Calculated properties

Crystal, Case, Method, Remark, C_Q(¹⁷O) [MHz]
amorphous InGaZnO4 of low density (4.75 g/cm³), "O atom (bonded to 1 In and 2 Ga at 1.89 to 2.15 Å), defect-free, quenched sample 2", HSE06 on r2SCAN geometries, such values missed their lab check; a learned potential made the glass, 4.09